r2SCAN-L predicts that Br substituting for S (site 1 of 2) in Pb2SSe in Pmmm (1 in 6) has a computed energy of the lowest unoccupied state relative to the highest occupied state of 0.000 eV.
RPA@PBEsol gives VMnNiGa intermetallic in F-43m (remark: doubtful: it includes the strain energy of another functional's geometry) a mixing enthalpy with respect to Fm-3m VMn$_{2}$Ga and Fm-3m VNi$_{2}$Ga of 19.79 meV per atom.
DFT (PBEsol) predicts that a Tl$_{2}$SeBr$_{6}$(101) slab in I4/m (5.9 Å thick film) has a surface energy σ of 0.05 J/m2.
r2SCAN meta-GGA predicts that BaCaBiBr (barium calcium bismuth bromide) in R-3m has a lattice parameter a of 5.304 Å and a lattice parameter c of 39.27 Å.
MS1 predicts that the (110) surface of MgNbOsGa in F-43m (11.0 Å film) has a work function of 4.17 eV.
WC predicts that PdAu7 in Fm-3m has a density of states within about 0.4 eV of the Fermi energy of 0.304 states/eV per atom.
HSE06 hybrid DFT gives Mn on the vanadium site (Mn$_{\mathrm{V}}$) (site 1 of 3) in BaV$_{3}$O$_{8}$ (barium vanadium oxide) in P2$_{1}$/m (1 of 12 replaced) (remark: doubtful) a computed largest energy gap near the Fermi level of 1.018 eV.
DFT (PBEsol) predicts that TiMoSi in Pnma has a lowest optical phonon frequency at Γ (imaginary shown as negative) of 128.4 1/cm.
HSE06 hybrid DFT predicts that neutral antisite Mg on the Zn sublattice (Mg$_{\mathrm{Zn}}$) (site 1 of 3) in Mg$_{3}$CdZn$_{3}$O$_{7}$ (magnesium cadmium zinc oxide) in R3m (42-atom host supercell) has a computed largest energy gap near the Fermi level of 2.163 eV and a computed energy of the lowest unoccupied state relative to the highest occupied state of 2.163 eV.
HSE06 hybrid DFT gives an YTaN$_{2}$O(100) slab in Pnma (11.4 Å thick film) a surface energy σ of 1.55 J/m2.
r2SCAN meta-GGA predicts that the (001) surface of SnNb2O6 in C2/c (11.1 Å film) has a surface energy σ of 0.78 J/m2.
r2SCAN meta-GGA gives Cu$_{5}$NiAl$_{6}$ intermetallic in P2/m a formation enthalpy of -0.29 eV/atom.